At the PET-OMat-S+D3(BJ) (machine-learned potential) level, monoclinic C2H8N4O3 (#14) (under 1 GPa pressure) shows a lowest zone-centre optic mode frequency (negative when imaginary) of 56.99 cm-1.